DFT results

Crystal; Symmetry; Method; Result
AsBa2I; R-3m; strained cells' stresses (r²SCAN+rVV10); P-wave modulus M as provided to AMSET 49 GPa
O8SbTa2Tb; C2; r²SCAN; "modulus of elasticity in shear 68.7 GPa; elastic modulus (E) 178 GPa"
Cs2CdH4; I4/mmm; r²SCAN+rVV10; "theoretical density 4.60 g/cc; energy above the convex hull of competing phases 79 meV/atom; cohesive energy 1.95 eV/atom"
Li7NbO4F4; Fmm2; r²SCAN; calculated bandgap 2.33 eV
HLaP2Sr2; P-3m1; HSE06; total magnetic moment per atom 0.00 μB/atom
NbO; Pm-3m; PBEsol; "isochoric thermal pressure coefficient γV at room temperature calculated with PBEsol 4.06 MPa/K; abs(mean αL) (PBEsol, 300 K) 5.2 ×10⁻⁶ K⁻¹"
B2CdO6Ti; P312; r²SCAN; "theoretical density 4.50 g/cc; energy above the convex hull of competing phases 53 meV/atom; cohesive energy 6.05 eV/atom"
BaMg2O8V2; I41/acd; r²SCAN; "Λ at κ_cum/κL = 0.5 (r2SCAN phonon BTE, 300 K) 17.9 nm; four-phonon contribution to the total scattering rate of heat-carrying phonons at room temperature (BTE, r2SCAN) 9 %"